{"compound": "CO* → C* + O* on Si-terminated NiSi2(111) with 15.6 Si/nm² preadsorbed", "system": "1.15 nm² of surface per periodic cell", "method": "RPBE//rev-vdW-DF2", "remark": "the barrier may be too high, as the path starts above the reactants' lowest state; the surface itself rearranges", "forward activation barrier from the adsorbed reactant [eV]": 1.55, "ETS − E(gas-phase reactant) [eV]": 1.65}
{"compound": "amorphous oxide of Ga and Zn in the atomic ratio 2:1", "system": "O atom (bonded to 3 Ga at 1.84 to 1.97 Å), pristine, quenched model 4", "method": "DFT (r2SCAN)", "remark": "such values missed their lab check; a learned potential made the glass", "NQCC C_Q for ¹⁷O [MHz]": 4.64, "EFG tensor asymmetry": 0.82}
{"compound": "α-cristobalite SiO2(101) with 4.9 single silanols per nm²", "system": "band of the rock of CH2 bonded to C and N (mixed with the rock of CH3 bonded to C; the higher in wavenumber of 2 such; one mode per cell) at the reacting site after the step O-SiMe3* + SiH2(NEt2)2 → O-SiH2(NEt2)* + SiMe3(NEt2) (earlier: SiMe3(NMe2) binds at O-H and loses NMe2 as HNMe2), 1.6 nm² cell", "method": "r2SCAN+rVV10", "remark": "not checked against measurements; the product may have lower forms", "absolute IR intensity A per cell (E-field perpendicular to the surface) [km/mol]": 6.1}
{"compound": "β-N4Si3", "space_group": "No. 176", "system": "substitutional vanadium on the Si site, defects of charge +1 at 1×10²⁰ cm⁻³, no scattering by free electrons or holes, mean over crystal directions", "method": "HSE06 (partly with r2SCAN force constants) + T-matrix and Boltzmann transport", "remark": "the same calculation in r2SCAN missed its lab check on dopants that give free carriers; the defect's scattering is probably a little low; this method makes the pure crystal's conductivity far too high", "lattice thermal conductivity at 300 K with a boundary scattering length of 20 nm [W/(m·K)]": 20.2, "lattice thermal conductivity at 300 K with a boundary scattering length of 100 nm [W/(m·K)]": 43.2, "lattice thermal conductivity at 300 K with a boundary scattering length of 1000 nm [W/(m·K)]": 82.0}
{"compound": "perovskite BaTiO3 with 1 Ba replaced by Pb in a supercell of 8 formula units", "system": "stress-free R3m crystal, a ≤ b ≤ c along the pseudocubic cell edges", "method": "PBEsol on r2SCAN+rVV10 geometries", "remark": "not checked against measurements", "mean Z*aa(Ba) [e]": 2.82, "average Ba Born charge Z* parallel to b [e]": 2.82, "average Born effective charge of Ba along the c axis [e]": 2.82, "mean Z*aa(Pb) [e]": 3.56, "average Pb Born charge Z* parallel to b [e]": 3.56, "average Born effective charge of Pb along the c axis [e]": 3.56}
{"compound": "a single Mg adatom on W(211)", "method": "DFT-PBEsol", "remark": "the same calculation in r2SCAN+rVV10 missed its lab check on barriers", "hopping barrier along the easiest diffusion direction [eV]": 0.249, "Ed (hopping, second easiest direction) [eV]": 1.123}
{"compound": "perovskite BaTiO3 with 1 Al for Ti and 1 Nb for Ti in 8 formula units", "system": "lowest arrangement found, stress-free, space group Cm, pseudocubic axes a ≤ b ≤ c", "method": "r2SCAN+rVV10", "remark": "this method missed its lab check; the cell is polar, so this may be a frozen ferroelectric's response", "soft phonon frequency for polarization along a [cm-1]": 129, "soft TO mode frequency for E ∥ b [cm-1]": 129, "soft-mode frequency (E ∥ c) [cm-1]": 176, "ratio of the soft-mode dielectric strength to the ionic permittivity along a": 0.13, "Δε_soft/ε_ion along b": 0.13, "soft-mode fraction of the ionic dielectric constant along c": 0.16}
{"compound": "reaction 1/8 [Al(N(CH3)2)3]2(g) + Cu(P(CH3)3)Cp(g) + 1/4 H2(g) → Cu(s) + 1/4 Al(N(CH3)2)2Cp(g) + 3/4 CpH(g) + P(CH3)3(g) + 1/4 CH3NCH2(g)", "method": "rev-vdW-DF2", "remark": "this method missed its lab check, putting depositions too far uphill", "electronic contribution to the reaction energy [eV]": 0.22, "ΔG_rxn (200 °C, each gas at 1 bar) [eV]": -0.45, "ΔG_rxn (300 °C, each gas at 1 bar) [eV]": -0.58, "ΔG_rxn (400 °C, each gas at 1 bar) [eV]": -0.70}
{"compound": "gaseous Mg(allyl)", "system": "name: (allyl)magnesium", "method": "binary-encounter-Bethe (BEB) theory on G0W0 levels//ωB97X-D3(BJ)", "remark": "not checked against measurements", "ionization rate constant Kiz for Maxwellian electrons at Te = 2 eV [m³/s]": 1.6e-15, "ionization rate constant Kiz for Maxwellian electrons at Te = 3 eV [m³/s]": 7.4e-15, "ionization rate constant Kiz for Maxwellian electrons at Te = 5 eV [m³/s]": 3.1e-14, "ionization rate constant Kiz for Maxwellian electrons at Te = 10 eV [m³/s]": 1.1e-13}
{"compound": "Si0.5Ge0.5(100)-(2×1) with one H on each dimer atom, then H replaced by Cl at 3.3 per nm²", "system": "recoil ejection of SiCl from the surface, SiCl recoiling as a unit along the outward normal, bound to the surface by 3 Si–Ge bonds, its Si initially 1.93 Å below the uppermost atom, 1.22 nm² supercell at 0 K", "method": "DFT (r2SCAN)", "remark": "Bader's method divides the host's own bonds unreliably", "QTAIM charge of the kicked Si atom prior to the kick [e]": 0.95, "mean Bader charge ⟨q_Ge⟩ of its bonding partners before the recoil [e]": -0.11}
{"compound": "ZB InP", "system": "Mg_In-V_P complex, charge +1, spin 1/2, about C3v symmetry, nucleus: In with 4 P at 2.55 to 2.59 Å, 4.02 Å from the atom with the most spin, mean of 6 alike", "method": "PBEsol on HSE06 geometries", "remark": "this charge is never the stable one; the isotropic part lacks core polarization", "A_iso(¹¹⁵In) [MHz]": 46.4, "axial component of the ¹¹⁵In hyperfine tensor, (A∥ − a_iso)/2 [MHz]": 2.42}
{"compound": "O vacancy near the interface between amorphous Al2O3 and monolayer MoS2, Al2O3 on top", "system": "site in the amorphous Al2O3 film, 6.3 Å off interface 2, CN = 3 (Al)", "method": "HISS", "remark": "one site in one model; includes a wider rearrangement of the stack; not converged with the cell's size; an unsure charge correction; a lower structure may be missing; the same calculation in HSE06 missed its lab check", "effective correlation energy U (negative for negative-U behavior), charge state +1 [eV]": -2.73}
{"compound": "the gas-phase dissociation Cu(nacnac)(N2) → Cu(N2) + nacnac", "system": "nacnac: N,N'-dimethyl-2,4-pentanediiminato", "method": "ωB97M-V//ωB97X-D3(BJ)", "remark": "not checked against measurements; a ligand is only loosely held, with no true bond", "BDE at 0 K [eV]": 3.96}
{"compound": "Ge", "space_group": "Fd-3m", "system": "ordered alloy with Mg on 1 of 16 Ge sites, neutral Ge15Mg cell of symmetry F-43m, in tension along [111], other stresses relaxed", "method": "DFT (r2SCAN)", "remark": "on a k-mesh that may miss the band edges", "computed energy gap Eg at 12.5% elongation (top of the filled states to bottom of the empty states, vanishing if the solute adds free electrons or holes) [eV]": 0.00, "computed energy gap Eg at 15% elongation (top of the filled states to bottom of the empty states, vanishing if the solute adds free electrons or holes) [eV]": 0.00, "computed energy gap Eg at 17.5% elongation (top of the filled states to bottom of the empty states, vanishing if the solute adds free electrons or holes) [eV]": 0.00, "computed energy gap Eg at 20% elongation (top of the filled states to bottom of the empty states, vanishing if the solute adds free electrons or holes) [eV]": 0.00}
{"compound": "Al2O3/Al0.25Ga0.75N(0001) interface", "system": "O atom (bonded to 1 Ga at 1.85 Å and 2 Al at 1.85 to 1.89 Å; 2.9 Å from the defect's centre; 0.9 Å into the amorphous Al2O3 from the interface at the Ga face (0001) of Al0.25Ga0.75N) at an N vacancy with added F (charge +2; 1.4 Å into the Al0.25Ga0.75N from the interface at the Ga face (0001) of Al0.25Ga0.75N) in a stack", "method": "HSE06 ΔSCF", "remark": "atoms' shifts narrowly missed their lab check; one small model of the interface; the glass has partly ordered", "O 1s chemical shift from the average binding energy in the bulk-like region of the amorphous Al2O3 in the absence of the defect [eV]": 1.35}
{"compound": "Cl interstitial defect in amorphous InGaZnO4", "method": "DFT (r2SCAN)", "remark": "a learned potential made the glass; not checked against measurements; a lower hop is often missed; one hop doesn't show how mobile it is", "SD of the lowest hop barrier over sites, Cl hopping at charge -1 [eV]": 0.66}